Computed values

At the optPBE-vdW level, Y₃GaAl₃N₇ (Cm, monoclinic) shows an electron band mass of 0.30 m_0. At the r2SCAN meta-GGA level, FrPbCO₃F (P6̄m2, hexagonal) shows an electron band mass of 0.54 m_0. At the DFT (PBEsol) level, Ca₄BiTe₂Br (Cccm, orthorhombic) (remark: doubtful: the gap is so narrow that the bands may be inverted) shows an electron band mass of 0.25 m_0. According to HSE06 hybrid DFT, LaInZnTe₃ (P2₁/m, monoclinic) has an electron band mass of 0.24 m_0.